Simulation summary

a 5-atom Al cluster on TiN(111), with a full layer of NH in the places of the next N, unreacted with the surface / RPBE (remark: the same calculation in r2SCAN+rVV10 missed its lab check; an idealized termination) / energy of the heaped or upright form less the flat-lying form -1.74 eV